{"formula": "YAuO₂", "sg": "#194", "case": "(10-10) surface, film thickness 9.2 Å", "xc": "PBEsol", "calculated minimum direct energy gap [eV]": 2.681}
{"formula": "Cu₂ZnGeS₂Se₂", "sg": "#42", "case": "substitutional Ga on the Ge site (Ga_{Ge}), 12.5% Ga-doped", "xc": "LDA", "calculated E_gap (HOMO-LUMO) [eV]": 0.000}